Computed values

[DFT-r2SCAN] matteuccite (NaHSO4·H2O): bulk modulus B_0 = 28 GPa
[DFT-r2SCAN] Y3Al4Si2 in P-62m: bulk modulus B_0 = 87 GPa
[r2SCAN shifted to the HSE06 gap] rhombohedral PaInCd2O6 in No. 146: lowest photon energy with direct absorption coefficient α_dir ≥ 1 μm⁻¹ = 4.52 eV, calculated absorption threshold measured from the band-gap energy = 0.98 eV, lowest photon energy with direct absorption coefficient α_dir ≥ 10 μm⁻¹ = 4.97 eV, absorption coefficient at 589 nm from direct transitions = 0.00 per μm, ideal solar cell efficiency η (thickness L = 0.5 μm, direct absorption) = 0.0 %
[r2SCAN+rVV10] monoclinic In2Cs3P3 in No. 11: volume = 33 Å³/atom